DFT results

r2SCAN predicts that a bismuth-on-silicon substitution (Bi_Si) (site 1 of 2) in BaSrSi4 [P-3m1, no. 164] (on 1 of 16 sublattice sites) has a substitutional energy of 0.76 eV.